First-principles data

- TaSn₂S₄Se₂ (space group C2/m), neutral interstitial Se, 27-atom cell, chemical potentials of the pure elements: r2SCAN+SOC (remark: doubtful: it includes the strain energy of another functional's geometry) formation energy E_f 1.68 eV